Formula & Space group & Case & Theory & Remark & Surface energy [J/m²] \\
\hline
Al5Co4Fe (110) surface & P4/mmm, tetragonal & t_film = 8.0 Å & DFT (PBEsol) & - & 2.46 \\
CoRu2 (11-20) surface & P-6m2, hexagonal & t_film = 7.9 Å & r²SCAN+rVV10 & doubtful: it includes the strain energy of another functional's geometry & 3.26 \\
Au2TiZn2 (001) surface & Cmcm, orthorhombic & t_film = 6.5 Å & r²SCAN+SOC & - & 1.34 \\
La2PTe (11-20) surface & R3m, rhombohedral & t_film = 12.7 Å & DFT (PBEsol) & - & 1.01 \\
CsO3 & P21/c & (001) surface, 7.7 Å film & rVV10 & doubtful: it includes the strain energy of another functional's geometry & 0.24 \\
fluorite-type PtAl2 & Fm-3m & (311) surface, 10.7 Å film & DFT (PBEsol) & - & 1.88 \\
Al2InP2Sb (100) surface & Imm2, orthorhombic & t_film = 12.3 Å & PBEsol+D3(BJ) & doubtful: it includes the strain energy of another functional's geometry & 0.92 \\
As2In5N2P (11-20) surface & R3m, rhombohedral & t_film = 3.9 Å & PET-OMAD-S (machine-learned potential) & - & 0.38 \\
SSe2Y2 (010) surface & Immm, orthorhombic & t_film = 5.6 Å & DFT (r2SCAN) & - & 0.43 \\
C4Hf2NbW (010) surface & C2/m, monoclinic & t_film = 6.3 Å & r²SCAN+SOC & doubtful: it includes the strain energy of another functional's geometry & 3.25 \\
Au3GaSn (010) surface & P2_1/m, monoclinic & t_film = 4.2 Å & DFT (PBEsol) & - & 0.70 \\
rock-salt barium polonide (110) surface & - & t_film = 10.0 Å & SCAN+rVV10 & doubtful: it includes the strain energy of another functional's geometry & 0.59 \\